{"formula": "Rh4Si3Sr", "sg": "P21/m, #11", "xc": "r2SCAN", "heat of formation [eV/atom]": -0.8}
{"formula": "Ga2InPd7", "sg": "I4/mmm, #139", "case": "(118) slab", "xc": "r2SCAN+rVV10", "work function [eV]": 4.7}
{"formula": "Ce4MgN5", "sg": "I4/m", "xc": "r2SCAN", "mass per unit volume [g/cm³]": 6.99, "energy relative to competing phases [meV/atom]": 68, "cohesion energy [eV/atom]": 5.63, "DOS at the Fermi level [per eV per atom]": 0.88}
{"formula": "alpha-iron trifluoride", "case": "gap: HSE06, wavelength: 589, thickness: 500", "experimental value": "refractive index 1.54 (rhombohedral, single crystal, at 525 nm)", "xc": "an independent-particle absorption spectrum (r2SCAN+rVV10, shifted to HSE06's gap)", "calculated energy of the absorption threshold above the fundamental gap [eV]": 0.00, "n(589 nm)": 1.65, "birefringence at a wavelength of 589 nm": 0.021}
{"formula": "MgS2Zn", "sg": "I-42d, #122", "xc": "r2SCAN", "LTC in the direction of easiest heat flow at 300 K from the phonon Boltzmann equation at the r2SCAN level [W/(m·K)]": 15.46}
{"formula": "Er3Au3Sb4", "sg": "I-43d", "xc": "r2SCAN+rVV10", "volume [Å³/atom]": 23}
{"formula": "GaAs", "sg": "I4/mmm", "experimental value": "GaAs (cubic, F-43m): bulk modulus 75 GPa", "xc": "r2SCAN", "bulk modulus B0 [GPa]": 59}
{"formula": "Bi2In2S5", "sg": "P-3m1, #164", "xc": "r2SCAN+rVV10", "visible light transmission (VLT) at 10 nm film thickness [%]": 32, "localised surface plasmon Q factor (−ε1/ε2) for 1550 nm light": 0.00, "R at 1550 nm [%]": 53, "polarization contrast in reflectance at 1550 nm [points]": 1}
{"formula": "As2MgZn2", "sg": "P-3m1, #164", "xc": "optB86b-vdW", "heat of formation [eV/atom]": -0.3}
{"formula": "hexagonal Li2O2", "sg": "P63/mmc", "experimental value": "formation enthalpy -151.9 kcal/mol, or -1.647 eV/atom (298 K)", "xc": "r2SCAN+U+rVV10", "heat of formation [eV/atom]": -1.6}
{"formula": "CuAlTe2", "sg": "I-42d", "experimental value": "linear thermal expansion coefficient 9.13 10⁻⁶/K (chalcopyrite, powder, 298 K, average over directions, (2a+c)/3, X-ray diffraction)", "xc": "PBEsol", "direction-averaged CLTE (PBEsol, full QHA, T = 300 K) [ppm/°C]": 8.0, "fraction of the positive contribution to thermal expansion canceled by modes with negative Grüneisen parameters at 300 K (PBEsol) [%]": 20}
{"formula": "CuLuS3Sr", "sg": "Cmcm, #63", "xc": "r2SCAN+rVV10", "mass per unit volume [g/cm³]": 5.65, "energy relative to competing phases [meV/atom]": -51, "cohesion energy [eV/atom]": 5.26}
{"formula": "S4Sc3", "sg": "R3m, #160", "xc": "vdW-DF-cx", "volume [Å³/atom]": 20}
{"formula": "MgZnSeS", "sg": "P3m1", "xc": "strained cells' levels (r2SCAN, without spin-orbit coupling)", "electron deformation potential [eV]": 4.6}
{"formula": "NaAg8Al4", "sg": "I4/mmm", "case": "(101) surface", "xc": "r2SCAN", "E_surf [J/m^2]": 1.0}
{"formula": "ErNi2Si2", "sg": "I4/mmm", "xc": "r2SCAN", "G-modulus [GPa]": 77, "Young modulus [GPa]": 198}